r2SCAN meta-GGA run on Ca2ZrTaN4 (P2/m, No. 10) finished: calculated Eg (with SOC) = 0.00 eV
r2SCAN meta-GGA run on Y5Co2Au (I4/mcm) finished: calculated Eg (with SOC) = 0.00 eV
HSE06 hybrid DFT run on BiRhS2 (R-3m, No. 166) finished: calculated Eg (with SOC) = 0.00 eV
r2SCAN meta-GGA run on BiPd2O4 (I41/a) finished: calculated Eg (with SOC) = 0.00 eV